First-principles data

Calculations on thallium iodide (TlI) (Pm-3m, no. 221) (on the lattice of CsI) with DFT-PBE yield a mean distance to the nearest neighbour of 4.044 Å and a mean distance from the Tl site to its 8 nearest neighbours of 4.044 Å.